DFT results

At the PBEsol + spin-orbit coupling level, ordered W0.5Mo0.5 in Cmmm shows a resistivity at 300 K of 5.6 μΩ cm. According to r2SCAN, SrBe13 in Fm-3c has a resistivity at 300 K of 17.0 μΩ cm. According to PBEsol + spin-orbit coupling, the hafnium niobium carbide Hf2NbC3 in P-3m1 has a resistivity at 300 K of 22.0 μΩ cm. At the r2SCAN level, YRu2Si2 in I4/mmm shows a resistivity at 300 K of 15.0 μΩ cm. At the r2SCAN level, CaZn in Cmcm shows a resistivity at 300 K of 18.0 μΩ cm. At the r2SCAN level, ordered Ta2W0.5Mo0.5 in P4/mmm shows a resistivity at 300 K of 13.0 μΩ cm. According to r2SCAN, C15 HfW2 in Fd-3m has a resistivity at 300 K of 11.0 μΩ cm. At the r2SCAN level, the yttrium nickel aluminum germanide Y3NiAl3Ge2 in P-62m shows a resistivity at 300 K of 46.0 μΩ cm. At the PBEsol + spin-orbit coupling level, the Y-Au compound Y3Au2 in P4/mbm shows a resistivity at 300 K of 230.0 μΩ cm. According to r2SCAN, the holmium boride HoB12 in Fm-3m has a resistivity at 300 K of 9.3 μΩ cm. Experiment gives it a resistivity of 15 μΩ cm (298 K). At the r2SCAN level, the Ni-In-Sn compound Ni3In2Sn in P6/mmm shows a resistivity at 300 K of 9.3 μΩ cm. According to PBEsol, the Ni-Pd compound Ni4Pd5 in I4/mmm has a resistivity at 300 K of 4.3 μΩ cm.